Computed values

Q: What does HSE06 give for the complex formed by a substitutional Si impurity at the Y site and a substitutional Hf impurity at the Y site in cubic O3Y2 (in its lowest form at each charge) (remark: the supercell may bias an open shell's anisotropy; not checked against measurements)?
A: The lowest eigenvalue of the elastic dipole tensor in charge state -1, with the Fermi level at the VBM (positive for lattice expansion) is -9.2 eV, the middle of the three eigenvalues of the elastic dipole P, charge state q = -1, Fermi level pinned at the VBM, P > 0 for expansion is 2.6 eV and the highest principal component of the elastic dipole tensor, P_max (charge state -1, Fermi level at the valence band maximum, positive for expansion of the host) is 4.7 eV.

Q: What does r²SCAN give for the complex formed by a substitutional P impurity at the C site and a substitutional Cl impurity at the C site in 4H-CSi (in its lowest form at each charge) (remark: not checked against measurements)?
A: The algebraically smallest eigenvalue of Pij, the elastic dipole tensor, in the 0 charge state (positive if the crystal expands) is 34.0 eV, the intermediate eigenvalue of the elastic dipole tensor in charge state 0 (positive for lattice expansion) is 34.4 eV and the maximum eigenvalue of the elastic dipole tensor Pij for q = 0 (positive = expansive) is 43.1 eV.

Task: estimate the r²SCAN result for the complex formed by a substitutional Zr impurity at the Hf site and a substitutional S impurity at the O site in monoclinic HfO2 (space group No. 14) (in its lowest form at each charge) (remark: not checked against measurements).
Answer: algebraically smallest eigenvalue of Pij, the elastic dipole tensor, in the 0 charge state (positive if the crystal expands) -2.3 eV, intermediate eigenvalue of the elastic dipole tensor in charge state 0 (positive for lattice expansion) 8.7 eV and maximum eigenvalue of the elastic dipole tensor Pij for q = 0 (positive = expansive) 23.8 eV

Task: estimate the r²SCAN result for the complex formed by a substitutional Sb impurity at the Ge site and a substitutional Al impurity at the Ge site in rutile GeO2 (in its lowest form at each charge) (remark: not checked against measurements).
Answer: algebraically smallest eigenvalue of Pij, the elastic dipole tensor, in the 0 charge state (positive if the crystal expands) 6.3 eV, intermediate eigenvalue of the elastic dipole tensor in charge state 0 (positive for lattice expansion) 9.7 eV and maximum eigenvalue of the elastic dipole tensor Pij for q = 0 (positive = expansive) 11.4 eV

Task: estimate the RPBE result for the complex formed by a Ta vacancy and a substitutional Sn impurity at the Ta site in WC-type NTa (in the lowest form on its migration path) (remark: a rival form or path lies close; not checked against measurements).
Answer: lowest principal value of the force dipole tensor (positive when it dilates the crystal) -5.8 eV, intermediate principal elastic dipole component (sign convention: positive = expansive) 9.2 eV and maximum eigenvalue of the elastic dipole tensor Pij (positive = expansive) 9.2 eV

Q: What does DD-r²SCAN give for a substitutional Pb impurity at the Zn site in OZn (in its lowest form at each charge) (remark: not checked against measurements)?
A: The algebraically smallest eigenvalue of Pij, the elastic dipole tensor, in the 0 charge state (positive if the crystal expands) is 12.9 eV, the intermediate eigenvalue of the elastic dipole tensor in charge state 0 (positive for lattice expansion) is 12.9 eV and the maximum eigenvalue of the elastic dipole tensor Pij for q = 0 (positive = expansive) is 13.9 eV.

Task: estimate the r²SCAN result for C on O's site next to Y on Al's site in α-Al2O3 (space group R-3c) (in its lowest form at each charge) (remark: the supercell may bias an open shell's anisotropy; not checked against measurements).
Answer: algebraically smallest eigenvalue of Pij, the elastic dipole tensor, in the 0 charge state (positive if the crystal expands) 21.5 eV, intermediate eigenvalue of the elastic dipole tensor in charge state 0 (positive for lattice expansion) 28.5 eV and maximum eigenvalue of the elastic dipole tensor Pij for q = 0 (positive = expansive) 37.7 eV

Task: estimate the HSE06 result for the complex formed by a substitutional F impurity at the O site and a substitutional Al impurity at the Zr site in HfO4Zr (space group No. 7) (an ordered alloy, in its lowest form at each charge) (remark: not checked against measurements).
Answer: algebraically smallest eigenvalue of Pij, the elastic dipole tensor, in the 0 charge state (positive if the crystal expands) -8.2 eV, intermediate eigenvalue of the elastic dipole tensor in charge state 0 (positive for lattice expansion) -3.4 eV and maximum eigenvalue of the elastic dipole tensor Pij for q = 0 (positive = expansive) 3.4 eV

Q: What does DD-r²SCAN give for Sn on Si's site next to interstitial H in alpha-quartz SiO2 (space group P3221) (in its lowest form at each charge) (remark: the supercell may bias an open shell's anisotropy; not checked against measurements)?
A: The algebraically smallest eigenvalue of Pij, the elastic dipole tensor, in the 0 charge state (positive if the crystal expands) is 4.3 eV, the intermediate eigenvalue of the elastic dipole tensor in charge state 0 (positive for lattice expansion) is 6.4 eV and the maximum eigenvalue of the elastic dipole tensor Pij for q = 0 (positive = expansive) is 11.7 eV.

Q: What does r²SCAN give for the complex formed by an O vacancy and a substitutional Ti impurity at the Hf site in HfO4Si (space group No. 141) (in its lowest form at each charge) (remark: the supercell may bias an open shell's anisotropy; not checked against measurements)?
A: The lowest eigenvalue of the elastic dipole tensor in charge state +1, with the Fermi level at the VBM (positive for lattice expansion) is -8.9 eV, the middle of the three eigenvalues of the elastic dipole P, charge state q = +1, Fermi level pinned at the VBM, P > 0 for expansion is -0.6 eV and the highest principal component of the elastic dipole tensor, P_max (charge state +1, Fermi level at the valence band maximum, positive for expansion of the host) is 6.9 eV.

Task: estimate the r²SCAN result for Na on Ca's site next to interstitial F in CaF2 (space group Fm-3m) (in its lowest form at each charge) (remark: not checked against measurements).
Answer: algebraically smallest eigenvalue of Pij, the elastic dipole tensor, in the 0 charge state (positive if the crystal expands) 6.6 eV, intermediate eigenvalue of the elastic dipole tensor in charge state 0 (positive for lattice expansion) 6.9 eV and maximum eigenvalue of the elastic dipole tensor Pij for q = 0 (positive = expansive) 7.0 eV

Q: What does HSE06 give for the complex formed by a C substitutional and a Bi substitutional in Ge (in its lowest form at each charge)?
A: The lowest eigenvalue of the elastic dipole tensor in charge state -1, with the Fermi level at the VBM (positive for lattice expansion) is -7.3 eV, the middle of the three eigenvalues of the elastic dipole P, charge state q = -1, Fermi level pinned at the VBM, P > 0 for expansion is -7.3 eV and the highest principal component of the elastic dipole tensor, P_max (charge state -1, Fermi level at the valence band maximum, positive for expansion of the host) is 7.7 eV.

Q: What does HSE06 give for the complex formed by a substitutional Ca impurity at the La site and a substitutional Ca impurity at the La site in rhombohedral AlLaO3 (in its lowest form at each charge) (remark: rough, as the host's stress is far from linear; the supercell may bias an open shell's anisotropy; not checked against measurements)?
A: The lowest eigenvalue of the elastic dipole tensor in charge state +1, with the Fermi level at the VBM (positive for lattice expansion) is -10.7 eV, the middle of the three eigenvalues of the elastic dipole P, charge state q = +1, Fermi level pinned at the VBM, P > 0 for expansion is -3.4 eV and the highest principal component of the elastic dipole tensor, P_max (charge state +1, Fermi level at the valence band maximum, positive for expansion of the host) is 2.8 eV.

Q: What does DD-r²SCAN give for the complex formed by an O vacancy and a substitutional S impurity at the O site in β-Ga2O3 (in its lowest form at each charge) (remark: the pair may not be bound; not checked against measurements)?
A: The lowest eigenvalue of the elastic dipole tensor in charge state +4, with the Fermi level at the VBM (positive for lattice expansion) is 9.0 eV, the middle of the three eigenvalues of the elastic dipole P, charge state q = +4, Fermi level pinned at the VBM, P > 0 for expansion is 17.4 eV and the highest principal component of the elastic dipole tensor, P_max (charge state +4, Fermi level at the valence band maximum, positive for expansion of the host) is 35.0 eV.